Within r²SCAN, Sr2OsO5 (space group C2/c) is found to have a V/N of 14 Å³/atom.
LaMg2Pd (space group Cmcm) was studied in GGA-PBE, where its V/N equals 24 Å³/atom.
Within GGA-PBE, Li2PdSn (space group F-43m) is found to have a V/N of 16 Å³/atom.
Na2BaGe4 (space group P1) was studied in r²SCAN, where its V/N equals 30 Å³/atom.